Relaxed structures from a DFT study of Cd on Zn's site at the Te core of the 30° Shockley partial in ZnTe (F-43m)

They can include metastable forms and reference structures, such as a clean host or a free molecule. Learned potentials proposed many of the starting structures, and made any amorphous part.

The defect in the dipole's cell (CdTe288Zn287), relaxed in r2SCAN:
576
Lattice="23.1802 -21.2111 1.0321 21.8721 21.2111 -1.1864 0 0 17.2967" pbc="T T T"
Te 11.876 10.118 -0.567
Zn 14.384 10.988 -0.454
Zn 29.392 11.078 -0.526
Te 29.394 13.699 -0.487
Te 16.928 6.584 -0.39
Zn 19.421 7.472 -0.351
Zn 26.927 7.533 -0.41
Te 19.41 10.126 -0.382
Te 26.909 10.165 -0.429
Zn 21.905 11.019 -0.376
Te 14.412 13.659 -0.445
Te 21.92 13.667 -0.352
Zn 16.925 14.531 -0.367
Zn 24.419 14.569 -0.382
Zn 24.517 3.983 -0.263
Te 24.454 6.623 -0.347
Te 24.457 17.211 -0.307
Zn 19.502 18.089 -0.265
Te 27.245 -0.451 -0.051
Zn 22.238 0.44 -0.066
Zn 29.673 0.509 -0.068
Zn 14.791 0.33 -0.03
Te 24.944 -3.975 0.122
Zn 19.905 -3.095 0.108
Te 17.434 -3.984 0.17
Zn 27.434 -3.104 0.153
Te 32.581 -3.914 0.28
Zn 12.502 -3.115 0.336
Te 15.015 -7.522 0.354
Zn 32.564 -6.611 0.375
Zn 10.021 -6.619 0.595
Zn 35.12 -3.141 0.649
Te 10.01 -4.014 0.659
Te 40.161 -4.02 0.742
Zn 5.09 -3.086 0.817
Te 35.358 -0.45 0.943
Te 42.813 -0.463 0.902
Te 5.173 -0.438 0.938
Zn 2.728 0.458 1.032
Zn 40.356 0.451 0.956
Te 40.549 3.094 1.177
Zn 5.511 3.976 1.278
Zn 35.69 4.102 1.33
Te 35.677 6.71 1.404
Zn 33.169 0.736 1.541
Te 10.655 3.117 1.524
Zn 8.1 7.473 1.483
Te 33.18 3.293 1.597
Zn 30.654 7.592 1.611
Te 30.651 10.208 1.621
Zn 13.177 3.922 1.707
Te 13.158 6.593 1.669
Te 28.193 6.653 1.748
Te 15.651 10.125 1.721
Zn 25.651 11.042 1.741
Zn 28.149 14.578 1.691
Zn 28.226 4.025 1.823
Te 20.697 6.606 1.821
Zn 15.658 7.462 1.757
Zn 23.183 7.498 1.812
Te 23.161 10.141 1.785
Zn 18.153 11.002 1.777
Te 18.173 13.659 1.796
Te 25.654 13.678 1.77
Zn 20.678 14.548 1.815
Cd 11.13 0.307 1.877
Te 18.283 3.069 1.878
Te 25.784 3.089 1.908
Zn 20.762 3.957 1.904
Te 20.726 17.198 1.889
Zn 23.235 18.107 1.868
Te 23.512 -0.452 2.11
Te 30.971 -0.438 2.122
Zn 18.498 0.427 2.099
Zn 25.97 0.452 2.09
Te 16.05 -0.475 2.171
Te 26.148 -18.103 2.283
Zn 21.185 -17.211 2.309
Te 21.18 -3.978 2.278
Te 28.735 -3.968 2.342
Zn 16.172 -3.11 2.336
Zn 23.66 -3.097 2.267
Te 21.252 -14.566 2.388
Te 28.75 -14.574 2.404
Zn 23.76 -13.681 2.372
Te 23.777 -11.029 2.396
Zn 26.283 -10.156 2.417
Zn 18.787 -10.139 2.432
Te 18.756 -7.503 2.411
Te 26.272 -7.498 2.382
Zn 21.243 -6.621 2.363
Zn 28.775 -6.637 2.436
Zn 31.242 -3.117 2.391
Zn 16.31 -13.647 2.476
Te 31.298 -11.061 2.506
Te 16.293 -11.023 2.512
Zn 13.761 -6.649 2.53
Te 13.722 -4.035 2.489
Zn 33.807 -10.195 2.611
Te 33.821 -7.509 2.561
Zn 11.281 -10.14 2.679
Te 11.27 -7.526 2.727
Zn 36.341 -6.674 2.744
Te 36.391 -3.999 2.814
Zn 8.796 -3.12 2.873
Zn 38.928 -3.132 2.908
Te 6.293 -4.008 2.956
Te 39.087 -0.468 3.103
Zn 6.383 0.477 3.121
Zn 36.661 0.506 3.129
Zn 44.065 0.452 3.078
Te 8.771 -0.51 3.196
Te 1.47 -0.449 3.181
Te 6.76 3.107 3.447
Zn 39.354 4.015 3.353
Te 36.846 3.126 3.465
Zn 9.34 3.94 3.647
Zn 34.428 7.584 3.589
Te 9.342 6.609 3.675
Zn 31.885 4.136 3.779
Te 31.924 6.737 3.757
Zn 11.869 7.438 3.816
Te 11.879 10.123 3.763
Zn 29.389 11.073 3.799
Te 29.389 13.693 3.838
Te 14.495 3.042 3.93
Te 16.929 6.59 3.937
Zn 26.926 7.53 3.914
Te 19.409 10.127 3.944
Te 26.907 10.162 3.895
Zn 14.386 10.991 3.875
Zn 21.905 11.018 3.949
Te 14.412 13.661 3.881
Zn 24.417 14.567 3.943
Te 29.49 3.127 3.992
Zn 16.984 3.932 4.019
Te 24.452 6.621 3.976
Zn 19.423 7.474 3.977
Te 21.918 13.666 3.972
Zn 16.926 14.531 3.959
Te 24.452 17.208 4.015
Te 22.049 3.08 4.082
Zn 24.515 3.981 4.059
Zn 19.501 18.089 4.062
Te 19.782 -0.456 4.271
Te 27.244 -0.451 4.273
Zn 14.782 0.415 4.328
Zn 22.241 0.44 4.254
Zn 29.672 0.509 4.257
Te 24.942 -3.975 4.446
Zn 19.91 -3.098 4.433
Te 12.368 -0.544 4.384
Te 22.4 -18.111 4.462
Zn 24.921 -17.215 4.453
Te 24.996 -14.563 4.531
Te 22.505 -7.501 4.529
Zn 25 -6.627 4.533
Te 17.442 -3.992 4.498
Zn 27.432 -3.103 4.477
Te 17.522 -14.562 4.623
Zn 20.024 -13.672 4.559
Zn 27.517 -13.695 4.569
Te 20.028 -11.03 4.588
Te 27.538 -11.032 4.585
Zn 22.527 -10.148 4.557
Te 30.057 -7.499 4.614
Zn 17.497 -6.626 4.577
Te 32.581 -3.917 4.604
Zn 30.054 -10.179 4.664
Zn 15.042 -10.148 4.687
Te 15.018 -7.527 4.682
Zn 32.563 -6.614 4.699
Zn 12.467 -3.141 4.661
Te 12.54 -11.011 4.823
Zn 10.021 -6.655 4.917
Te 10.006 -4.047 4.998
Zn 35.119 -3.142 4.973
Te 40.161 -4.02 5.067
Zn 5.085 -3.093 5.138
Te 42.811 -0.463 5.23
Te 35.359 -0.451 5.267
Te 5.147 -0.447 5.271
Zn 40.354 0.45 5.282
Zn 2.71 0.462 5.363
Zn 10.058 0.289 5.45
Te 40.547 3.093 5.501
Zn 5.523 3.969 5.62
Zn 35.69 4.102 5.654
Te 35.678 6.71 5.728
Te 10.579 2.962 5.795
Zn 8.108 7.457 5.847
Zn 33.169 0.736 5.864
Te 33.18 3.293 5.921
Zn 30.653 7.592 5.935
Te 30.651 10.207 5.946
Zn 13.129 3.812 6.049
Te 13.123 6.517 5.996
Te 15.637 10.099 6.045
Zn 28.145 14.58 6.017
Zn 28.225 4.025 6.147
Te 20.701 6.606 6.146
Te 28.193 6.654 6.072
Zn 15.623 7.426 6.083
Zn 23.185 7.498 6.136
Te 23.162 10.141 6.109
Zn 18.14 10.988 6.102
Zn 25.65 11.04 6.065
Te 18.168 13.648 6.121
Te 25.653 13.675 6.094
Zn 20.674 14.543 6.141
Te 18.291 3.069 6.205
Te 25.783 3.09 6.232
Zn 20.768 3.959 6.229
Te 20.725 17.194 6.214
Zn 23.235 18.103 6.195
Te 23.51 -0.451 6.434
Te 30.972 -0.438 6.445
Zn 18.513 0.426 6.416
Zn 25.969 0.452 6.414
Te 16.069 -0.47 6.486
Te 26.152 -18.103 6.61
Zn 21.182 -17.211 6.633
Te 21.181 -3.978 6.605
Zn 16.163 -3.108 6.649
Zn 23.661 -3.097 6.592
Te 21.25 -14.567 6.711
Te 28.754 -14.579 6.738
Zn 23.758 -13.68 6.695
Te 23.776 -11.029 6.719
Zn 26.281 -10.156 6.739
Te 18.757 -7.504 6.737
Te 26.272 -7.498 6.705
Zn 21.244 -6.621 6.688
Te 28.735 -3.967 6.664
Zn 31.242 -3.118 6.714
Zn 16.311 -13.648 6.801
Te 31.299 -11.072 6.845
Te 16.294 -11.024 6.838
Zn 18.787 -10.14 6.757
Zn 28.775 -6.636 6.756
Te 13.716 -4.033 6.817
Zn 33.804 -10.194 6.939
Te 33.82 -7.509 6.886
Zn 13.761 -6.644 6.851
Zn 11.282 -10.14 7.006
Te 11.271 -7.526 7.058
Zn 36.34 -6.674 7.069
Te 36.39 -3.999 7.139
Zn 8.77 -3.064 7.165
Zn 38.927 -3.132 7.233
Te 6.287 -4.009 7.278
Te 39.086 -0.468 7.428
Zn 6.472 0.388 7.419
Zn 44.064 0.452 7.407
Te 1.467 -0.452 7.514
Zn 36.66 0.506 7.454
Te 8.864 -0.513 7.58
Zn 39.353 4.012 7.678
Te 6.756 3.055 7.779
Te 36.845 3.126 7.789
Zn 34.429 7.583 7.913
Zn 9.348 3.783 7.976
Te 9.357 6.507 8.008
Zn 31.885 4.136 8.103
Te 31.925 6.737 8.081
Zn 11.857 7.42 8.133
Te 11.874 10.107 8.083
Zn 29.391 11.076 8.123
Zn 26.927 7.532 8.239
Te 26.908 10.164 8.219
Zn 14.381 10.982 8.196
Te 14.41 13.654 8.204
Te 29.392 13.696 8.161
Te 14.489 3.005 8.26
Te 29.49 3.127 8.315
Zn 16.964 3.922 8.335
Te 16.926 6.583 8.258
Te 24.453 6.622 8.301
Zn 19.419 7.471 8.298
Te 19.408 10.125 8.267
Zn 21.904 11.018 8.273
Te 21.919 13.666 8.297
Zn 16.923 14.528 8.282
Zn 24.419 14.568 8.267
Te 24.458 17.209 8.341
Te 22.051 3.08 8.407
Zn 24.516 3.982 8.384
Zn 19.5 18.088 8.386
Te 12.341 -0.56 8.505
Te 19.779 -0.455 8.598
Te 27.246 -0.451 8.596
Zn 14.737 0.337 8.643
Zn 22.239 0.44 8.58
Zn 29.674 0.509 8.58
Te 22.398 -18.111 8.786
Zn 24.919 -17.214 8.775
Te 17.436 -3.986 8.819
Te 24.945 -3.975 8.769
Zn 19.907 -3.097 8.756
Zn 27.434 -3.104 8.8
Te 17.523 -14.565 8.947
Te 24.992 -14.562 8.854
Zn 20.025 -13.674 8.883
Zn 27.509 -13.69 8.891
Te 20.03 -11.033 8.911
Te 27.535 -11.028 8.908
Zn 22.528 -10.15 8.881
Te 22.508 -7.502 8.853
Te 30.055 -7.491 8.937
Zn 17.495 -6.621 8.901
Zn 25.001 -6.628 8.857
Te 32.58 -3.915 8.928
Zn 30.048 -10.165 8.984
Zn 15.042 -10.146 9.012
Te 15.017 -7.524 9.006
Zn 32.563 -6.612 9.024
Zn 12.477 -3.087 9.008
Te 12.542 -11.012 9.148
Zn 10.019 -6.629 9.243
Te 10.004 -4.026 9.302
Zn 35.119 -3.142 9.298
Te 40.159 -4.022 9.391
Zn 5.091 -3.088 9.465
Te 35.358 -0.451 9.592
Te 42.809 -0.464 9.557
Te 5.172 -0.441 9.592
Zn 40.353 0.45 9.607
Zn 2.728 0.458 9.685
Te 40.547 3.093 9.826
Zn 5.514 3.971 9.925
Zn 35.689 4.101 9.979
Te 35.677 6.709 10.053
Zn 8.104 7.462 10.128
Zn 33.169 0.735 10.189
Te 10.685 2.97 10.204
Te 33.18 3.293 10.246
Te 13.15 6.568 10.32
Zn 30.654 7.593 10.259
Te 30.652 10.209 10.27
Zn 28.156 14.588 10.339
Zn 13.169 3.892 10.364
Te 28.194 6.655 10.396
Zn 15.649 7.45 10.406
Te 15.647 10.116 10.369
Te 23.164 10.144 10.433
Zn 18.149 10.998 10.425
Zn 25.653 11.046 10.389
Te 18.172 13.656 10.445
Te 25.661 13.683 10.418
Te 18.286 3.07 10.526
Zn 28.227 4.026 10.471
Te 20.699 6.607 10.469
Zn 23.184 7.501 10.46
Zn 20.677 14.547 10.464
Te 20.727 17.197 10.538
Zn 23.237 18.106 10.517
Zn 11.168 0.296 10.624
Te 25.785 3.09 10.556
Zn 20.765 3.959 10.552
Zn 18.505 0.428 10.743
Zn 25.974 0.453 10.736
Te 16.059 -0.475 10.811
Te 23.518 -0.451 10.754
Te 30.97 -0.438 10.77
Te 26.149 -18.103 10.931
Te 21.184 -3.98 10.925
Zn 23.663 -3.097 10.915
Zn 21.183 -17.211 10.959
Te 21.25 -14.566 11.037
Zn 23.758 -13.68 11.021
Te 23.775 -11.029 11.045
Te 26.271 -7.497 11.03
Zn 21.246 -6.623 11.011
Te 28.735 -3.966 10.989
Zn 16.175 -3.109 10.984
Zn 31.241 -3.117 11.039
Te 28.751 -14.577 11.052
Zn 16.312 -13.652 11.123
Zn 26.28 -10.155 11.065
Zn 18.789 -10.142 11.079
Te 18.76 -7.507 11.057
Zn 28.774 -6.635 11.083
Te 13.724 -4.034 11.135
Te 31.298 -11.07 11.154
Te 16.296 -11.029 11.158
Te 33.821 -7.512 11.209
Zn 13.761 -6.648 11.179
Zn 33.806 -10.199 11.259
Zn 11.283 -10.14 11.329
Te 11.271 -7.525 11.377
Zn 36.34 -6.677 11.393
Te 36.39 -4.001 11.462
Zn 8.811 -3.098 11.507
Te 6.307 -3.995 11.603
Zn 38.927 -3.134 11.557
Te 8.861 -0.474 11.742
Zn 6.438 0.479 11.744
Zn 44.068 0.452 11.73
Te 1.473 -0.45 11.834
Te 39.085 -0.469 11.753
Zn 36.66 0.506 11.778
Zn 39.353 4.014 12.003
Te 6.773 3.11 12.091
Te 36.846 3.126 12.114
Zn 34.428 7.584 12.238
Zn 9.364 3.917 12.277
Te 9.349 6.59 12.313
Zn 31.885 4.136 12.427
Te 31.924 6.737 12.405
Te 11.879 10.119 12.411
Zn 29.392 11.08 12.447
Zn 11.87 7.433 12.463
Te 26.91 10.167 12.543
Zn 14.386 10.988 12.522
Te 14.413 13.659 12.529
Te 29.394 13.701 12.487
Te 14.509 3.046 12.583
Te 29.49 3.127 12.64
Te 16.932 6.593 12.586
Te 24.455 6.624 12.624
Zn 19.425 7.477 12.624
Zn 26.928 7.534 12.562
Te 19.411 10.13 12.592
Zn 21.907 11.021 12.597
Te 21.922 13.669 12.62
Zn 16.926 14.53 12.607
Zn 24.421 14.571 12.59
Te 22.052 3.082 12.73
Zn 16.994 3.937 12.669
Zn 24.517 3.984 12.707
Te 24.461 17.212 12.663
Zn 19.502 18.089 12.71
Te 12.359 -0.5 12.944
Te 19.799 -0.458 12.909
Te 27.244 -0.45 12.922
Zn 22.253 0.442 12.899
Zn 29.672 0.51 12.905
Zn 14.794 0.418 12.961
Te 22.4 -18.11 13.11
Zn 24.922 -17.215 13.1
Te 17.45 -3.997 13.141
Te 24.943 -3.974 13.095
Zn 19.916 -3.099 13.078
Zn 27.433 -3.102 13.125
Te 24.995 -14.563 13.179
Zn 20.023 -13.673 13.208
Zn 27.515 -13.694 13.214
Te 20.029 -11.031 13.237
Te 27.537 -11.031 13.232
Zn 22.526 -10.148 13.207
Te 22.506 -7.501 13.179
Zn 17.502 -6.629 13.222
Zn 25 -6.627 13.182
Te 17.522 -14.563 13.273
Zn 15.045 -10.158 13.332
Zn 30.052 -10.175 13.305
Te 15.026 -7.539 13.32
Te 30.056 -7.497 13.26
Zn 32.563 -6.613 13.346
Te 32.58 -3.916 13.252
Zn 12.464 -3.11 13.288
Te 12.541 -11.012 13.472
Zn 10.025 -6.639 13.563
Te 10.008 -4.027 13.641
Zn 35.119 -3.142 13.621
Te 40.161 -4.02 13.716
Zn 5.096 -3.087 13.785
Te 35.358 -0.451 13.916
Te 42.812 -0.464 13.879
Te 5.19 -0.44 13.902
Zn 40.355 0.451 13.931
Zn 2.742 0.459 14
Zn 10.056 0.302 14.06
Te 40.548 3.093 14.15
Zn 5.525 3.972 14.261
Zn 35.69 4.102 14.303
Te 10.583 2.972 14.448
Te 35.678 6.709 14.377
Zn 33.169 0.736 14.514
Zn 8.105 7.468 14.472
Te 33.18 3.293 14.57
Te 13.126 6.518 14.646
Zn 30.654 7.594 14.583
Te 30.652 10.209 14.594
Zn 13.135 3.812 14.698
Te 28.193 6.655 14.72
Zn 15.625 7.427 14.732
Te 15.639 10.1 14.693
Zn 18.142 10.99 14.75
Zn 25.653 11.044 14.714
Te 25.656 13.679 14.742
Zn 28.149 14.585 14.666
Zn 28.226 4.026 14.796
Te 20.704 6.609 14.793
Zn 23.188 7.501 14.784
Te 23.164 10.144 14.757
Te 18.17 13.65 14.769
Zn 20.676 14.545 14.788
Zn 23.24 18.105 14.84
Te 18.297 3.071 14.855
Te 25.784 3.091 14.88
Zn 20.773 3.962 14.878
Te 20.729 17.196 14.861
Zn 18.538 0.429 15.049
Te 16.101 -0.473 15.103
Te 23.511 -0.45 15.085
Te 30.971 -0.438 15.094
Zn 25.97 0.453 15.064
Zn 23.662 -3.096 15.241
Te 26.158 -18.103 15.254
Zn 21.183 -17.211 15.282
Zn 23.758 -13.68 15.344
Zn 21.244 -6.621 15.337
Te 21.182 -3.977 15.254
Te 28.735 -3.966 15.312
Zn 16.168 -3.112 15.289
Te 21.25 -14.566 15.361
Te 28.754 -14.576 15.38
Zn 16.311 -13.649 15.45
Te 23.776 -11.028 15.368
Zn 26.281 -10.155 15.387
Zn 18.787 -10.139 15.406
Te 18.757 -7.504 15.387
Te 26.271 -7.497 15.353
Zn 28.775 -6.635 15.404
Te 13.725 -4.051 15.429
Zn 31.242 -3.117 15.362
Te 31.298 -11.064 15.484
Te 16.295 -11.025 15.487
Te 33.821 -7.506 15.533
Zn 13.768 -6.658 15.482
Zn 33.805 -10.19 15.583
Zn 11.28 -10.135 15.653
Te 11.271 -7.52 15.704
Zn 36.341 -6.673 15.716
Te 36.39 -3.998 15.786
Zn 8.776 -3.057 15.817
Te 6.293 -4.003 15.928
Zn 38.928 -3.131 15.881
Zn 44.074 0.452 16.05
Te 39.086 -0.467 16.076
Te 1.481 -0.45 16.149
Zn 6.488 0.398 16.071
Zn 36.66 0.506 16.102
Te 8.885 -0.501 16.206
Zn 39.354 4.014 16.327
Te 6.753 3.067 16.425
Te 36.846 3.126 16.438
Zn 9.326 3.849 16.588
Te 9.35 6.552 16.642
Zn 34.429 7.584 16.561
Te 31.924 6.738 16.729
Zn 31.885 4.136 16.751
Zn 11.862 7.434 16.777
Te 14.491 3 16.911
Te 12.441 -0.624 16.977
Te 29.489 3.127 16.964
Zn 16.965 3.923 16.984
Te 22.051 3.081 17.057
Te 19.777 -0.453 17.248
Te 22.402 -18.111 17.433
Zn 24.923 -17.216 17.42
Te 24.994 -14.563 17.501
Zn 20.025 -13.673 17.532
Zn 27.512 -13.689 17.536
Zn 22.528 -10.149 17.531
Te 22.507 -7.501 17.503
Zn 17.493 -6.619 17.549
Zn 25.001 -6.628 17.506
Te 17.523 -14.563 17.597
Te 20.03 -11.031 17.561
Te 27.536 -11.027 17.555
Zn 30.049 -10.165 17.629
Te 30.056 -7.49 17.584
Zn 15.042 -10.144 17.659
Te 12.541 -11.011 17.794
